Experiment gives SnO2 (P42/mnm) a static permittivity of 9 (ceramic). r2SCAN meta-GGA gives tin dioxide in #60 a static ε_r of 11.3.
r2SCAN and r2SCAN+rVV10 predicts that Te2Se in #186 has a static ε_r of 131.0.
r2SCAN meta-GGA gives barium tetraphosphate in #2 a static ε_r of 10.9.
r2SCAN and HSE06 gives Sr6MgRu2O12 in #12 a static ε_r of 18.8.
r2SCAN+U+rVV10 and HSE06 gives Cs2MnBr4 in Pnma a static ε_r of 7.4.
r2SCAN meta-GGA predicts that LaPN2 in #15 has a static ε_r of 15.3.
r2SCAN meta-GGA predicts that lithium tellurate in #91 has a static ε_r of 8.6.
r2SCAN meta-GGA predicts that olivine LiInGeO4 has a static ε_r of 10.0.